Computed values

A Sc atom (bonded to 15 C) of gaseous tris(cyclopentadienyl)scandium (ScCp3) (isolated molecule) was studied in PBEsol ΔSCF on r2SCAN+rVV10 geometries (remark: its lab check passed, but lacked some of these elements; its calibration, in a metal, may not carry over; less sure for a transition metal in a compound), where its binding energy E_b of the scandium 2p3/2 level with respect to the vacuum level on a scale anchored to one measured peak equals 405.62 eV.